Simulation summary

rev-vdW-DF2 gives the band of the Si-O stretch of OH bonded to Si (the lower in wavenumber of 2 such; one mode per cell) at the reacting site after the step O-SiH2I* + H2O → O-SiH2(OH)* + HI (earlier: SiH2I2 binds at O-H and loses I as HI) on α-cristobalite SiO2(101) with 4.9 single silanols per nm² (1.6 nm² cell) (remark: such values missed their lab check in r2SCAN+rVV10; the product may have lower forms) a band position (harmonic approximation) of 835 cm-1.
PBEsol gives the band of the bend of SiH bonded to three Si (the higher in wavenumber of 2 such; 2 modes per cell) at the reacting site after the step Si2H6(g) → SiH3* + SiH3* (at two bonded surface atoms (bare Ge and bare Ge)) on otherwise H-covered Si(110) (1.3 nm² cell) (remark: the product may have lower forms) an intensity-weighted harmonic frequency ΣI_iω_i/ΣI_i of 607 cm-1.
rev-vdW-DF2 predicts that the band of the rock of NH2 bonded to Si (one mode per cell) at the reacting site after the step N-HfCl3* + NH3 → N-HfCl2(NH2)* + HCl (earlier: HfCl4 binds at N-H and loses Cl as HCl) on β-Si3N4(0001) with 6.0 NH2 and 6.0 NH per nm² (1.5 nm² cell) (remark: such values missed their lab check in r2SCAN+rVV10; the product may have lower forms; less sure, as it couples to atoms that were held) has a band position (harmonic approximation) of 902 cm-1.